First-principles data

r2SCAN-D4//ωB97X-D3(BJ) gives the gas-phase dissociative electron attachment e⁻ + Sn(NEtMe)2 → Sn(NEtMe) + NEtMe⁻ (remark: not checked against measurements) a thermodynamic threshold energy at 0 K of 1.85 eV.
CCSD(T)//ωB97X-D3(BJ) gives the gas-phase ion-pair formation e⁻ + WMe → W⁺ + CH3⁻ + e⁻ (remark: not checked against measurements) a thermodynamic threshold energy at 0 K of 10.18 eV.